formula	symmetry	system	theory	remark	result
Co (cobalt)	Fm-3m	O–vacancy complex, FM, with equilibrium vacancies, at 1 bar O2, compound formation neglected	PBEsol on rescaled RPBE geometries	not checked against measurements	log₁₀ c_eq (dissolved O atoms per host atom, T = 100 °C) -11.3; log₁₀ c_eq (dissolved O atoms per host atom, T = 400 °C) -7.9; log₁₀ c_eq (dissolved O atoms per host atom, T = 800 °C) -6.3
TaN (tantalum nitride)	P-6m2	O in an interstitial position, 1 bar O2 atmosphere, in the absence of compound formation	RPBE on rescaled r2SCAN geometries	not checked against measurements	log₁₀ c_eq (dissolved O atoms per host atom, T = 100 °C) -14.1; log₁₀ c_eq (dissolved O atoms per host atom, T = 400 °C) -10.2; log₁₀ c_eq (dissolved O atoms per host atom, T = 800 °C) -8.4
Ti	P63/mmc	interstitial O, under 1 bar of O2, if no compound forms	r2SCAN+rVV10 on rescaled r2SCAN geometries	the same calculation in r2SCAN missed its lab check on heats of solution; beyond the dilute limit, so only a formal value	log₁₀ c_eq (dissolved O atoms per host atom, T = 100 °C) 78.6; log₁₀ c_eq (dissolved O atoms per host atom, T = 400 °C) 41.5; log₁₀ c_eq (dissolved O atoms per host atom, T = 800 °C) 24.3
Zr (zirconium)	P63/mmc	O in an interstitial position, 1 bar O2 atmosphere, in the absence of compound formation	PBEsol on rescaled r2SCAN geometries	the same calculation in r2SCAN missed its lab check on heats of solution; beyond the dilute limit, so only a formal value	log₁₀ c_eq (dissolved O atoms per host atom, T = 100 °C) 73.1; log₁₀ c_eq (dissolved O atoms per host atom, T = 400 °C) 38.5; log₁₀ c_eq (dissolved O atoms per host atom, T = 800 °C) 22.5
Nb (niobium)	Im-3m	O–vacancy complex, vacancies in thermal equilibrium, O2 partial pressure of 1 bar, neglecting compound formation	r2SCAN+rVV10 on rescaled r2SCAN geometries	not checked against measurements; beyond the dilute limit, so only a formal value	log₁₀ c_eq (dissolved O atoms per host atom, T = 100 °C) 26.5; log₁₀ c_eq (dissolved O atoms per host atom, T = 400 °C) 13.0; log₁₀ c_eq (dissolved O atoms per host atom, T = 800 °C) 6.8
Os (osmium)	P63/mmc	O–vacancy complex, vacancies in thermal equilibrium, O2 partial pressure of 1 bar, neglecting compound formation	r2SCAN	not checked against measurements	log₁₀ c_eq (dissolved O atoms per host atom, T = 100 °C) -36.4; log₁₀ c_eq (dissolved O atoms per host atom, T = 400 °C) -22.2; log₁₀ c_eq (dissolved O atoms per host atom, T = 800 °C) -15.6
TiN (titanium nitride)	Fm-3m	O in an interstitial position, P_H2O = P_H2 = 1 bar, solid solution only, compounds not considered	r2SCAN	not checked against measurements	log₁₀ c_eq (dissolved O atoms per host atom, T = 100 °C) -60.7; log₁₀ c_eq (dissolved O atoms per host atom, T = 400 °C) -34.8; log₁₀ c_eq (dissolved O atoms per host atom, T = 800 °C) -22.6
Ru2Al3	I4/mmm	interstitial O, under 1 bar each of H2O and H2, if no compound forms	RPBE on rescaled r2SCAN geometries	not checked against measurements	log₁₀ c_eq (dissolved O atoms per host atom, T = 100 °C) -21.4; log₁₀ c_eq (dissolved O atoms per host atom, T = 400 °C) -12.8; log₁₀ c_eq (dissolved O atoms per host atom, T = 800 °C) -8.6
Ta (tantalum)	Im-3m	O–vacancy complex, vacancies in thermal equilibrium, O2 partial pressure of 1 bar, neglecting compound formation	r2SCAN	not checked against measurements; beyond the dilute limit, so only a formal value	log₁₀ c_eq (dissolved O atoms per host atom, T = 100 °C) 22.5; log₁₀ c_eq (dissolved O atoms per host atom, T = 400 °C) 10.7; log₁₀ c_eq (dissolved O atoms per host atom, T = 800 °C) 5.4
ScAl	Pm-3m	interstitial O, under 1 bar of O2, if no compound forms	RPBE on rescaled r2SCAN geometries	not checked against measurements; beyond the dilute limit, so only a formal value	log₁₀ c_eq (dissolved O atoms per host atom, T = 100 °C) 50.7; log₁₀ c_eq (dissolved O atoms per host atom, T = 400 °C) 26.1; log₁₀ c_eq (dissolved O atoms per host atom, T = 800 °C) 14.8
W	Im-3m	interstitial O, under 1 bar of O2, if no compound forms	RPBE on rescaled r2SCAN geometries	the same calculation in r2SCAN missed its lab check on heats of solution	log₁₀ c_eq (dissolved O atoms per host atom, T = 100 °C) -21.1; log₁₀ c_eq (dissolved O atoms per host atom, T = 400 °C) -13.6; log₁₀ c_eq (dissolved O atoms per host atom, T = 800 °C) -10.0
Ni (nickel)	Fm-3m	O–vacancy complex, FM, with equilibrium vacancies, at 1 bar O2, compound formation neglected	RPBE	not checked against measurements	log₁₀ c_eq (dissolved O atoms per host atom, T = 100 °C) -17.3; log₁₀ c_eq (dissolved O atoms per host atom, T = 400 °C) -11.1; log₁₀ c_eq (dissolved O atoms per host atom, T = 800 °C) -8.1
NiAl (nickel monoaluminide)	Pm-3m	O in an interstitial position, 1 bar O2 atmosphere, in the absence of compound formation	r2SCAN	not checked against measurements; beyond the dilute limit, so only a formal value	log₁₀ c_eq (dissolved O atoms per host atom, T = 100 °C) 3.7; log₁₀ c_eq (dissolved O atoms per host atom, T = 400 °C) 0.7; log₁₀ c_eq (dissolved O atoms per host atom, T = 800 °C) -0.7
Ni3Al (trinickel aluminide)	Pm-3m	O in an interstitial position, 1 bar O2 atmosphere, in the absence of compound formation	r2SCAN+rVV10 on rescaled r2SCAN geometries	not checked against measurements; run without spin, though r2SCAN would give the crystal moments; beyond the dilute limit, so only a formal value	log₁₀ c_eq (dissolved O atoms per host atom, T = 100 °C) 1.7; log₁₀ c_eq (dissolved O atoms per host atom, T = 400 °C) -1.2
Pd (palladium)	Fm-3m	O–vacancy complex, vacancies in thermal equilibrium, O2 partial pressure of 1 bar, neglecting compound formation	RPBE on rescaled r2SCAN geometries	not checked against measurements; run without spin, though r2SCAN would give the crystal moments	log₁₀ c_eq (dissolved O atoms per host atom, T = 100 °C) -20.2; log₁₀ c_eq (dissolved O atoms per host atom, T = 400 °C) -12.8; log₁₀ c_eq (dissolved O atoms per host atom, T = 800 °C) -9.3
CoAl (cobalt aluminide)	Pm-3m	O in an interstitial position, P_H2O = P_H2 = 1 bar, solid solution only, compounds not considered	r2SCAN+rVV10 on rescaled r2SCAN geometries	not checked against measurements; run without spin, though r2SCAN would give the crystal moments	log₁₀ c_eq (dissolved O atoms per host atom, T = 100 °C) -33.3; log₁₀ c_eq (dissolved O atoms per host atom, T = 400 °C) -19.1; log₁₀ c_eq (dissolved O atoms per host atom, T = 800 °C) -12.4
Ir	Fm-3m	O trapped at a vacancy, vacancies in equilibrium, under 1 bar of O2, if no compound forms	RPBE on rescaled r2SCAN geometries	not checked against measurements	log₁₀ c_eq (dissolved O atoms per host atom, T = 100 °C) -32.4; log₁₀ c_eq (dissolved O atoms per host atom, T = 400 °C) -19.7; log₁₀ c_eq (dissolved O atoms per host atom, T = 800 °C) -13.8
RuAl (ruthenium aluminide)	Pm-3m	O in an interstitial position, P_H2O = P_H2 = 1 bar, solid solution only, compounds not considered	r2SCAN	not checked against measurements	log₁₀ c_eq (dissolved O atoms per host atom, T = 100 °C) -19.8; log₁₀ c_eq (dissolved O atoms per host atom, T = 400 °C) -11.9; log₁₀ c_eq (dissolved O atoms per host atom, T = 800 °C) -8.0
Ti2N (dititanium nitride)	P42/mnm	O in an interstitial position, 1 bar O2 atmosphere, in the absence of compound formation	RPBE on rescaled r2SCAN geometries	not checked against measurements; beyond the dilute limit, so only a formal value	log₁₀ c_eq (dissolved O atoms per host atom, T = 100 °C) 41.9; log₁₀ c_eq (dissolved O atoms per host atom, T = 400 °C) 21.1; log₁₀ c_eq (dissolved O atoms per host atom, T = 800 °C) 11.5
RuSi (ruthenium monosilicide)	Pm-3m	O in an interstitial position, 1 bar O2 atmosphere, in the absence of compound formation	r2SCAN	not checked against measurements	log₁₀ c_eq (dissolved O atoms per host atom, T = 100 °C) -26.8; log₁₀ c_eq (dissolved O atoms per host atom, T = 400 °C) -16.6; log₁₀ c_eq (dissolved O atoms per host atom, T = 800 °C) -11.8
PtAl2 (platinum dialuminide)	Fm-3m	O in an interstitial position, 1 bar O2 atmosphere, in the absence of compound formation	RPBE on rescaled r2SCAN geometries	not checked against measurements; a lower, broken-up form of the interstitial isn't counted; beyond the dilute limit, so only a formal value	log₁₀ c_eq (dissolved O atoms per host atom, T = 100 °C) 13.0; log₁₀ c_eq (dissolved O atoms per host atom, T = 400 °C) 5.6; log₁₀ c_eq (dissolved O atoms per host atom, T = 800 °C) 2.2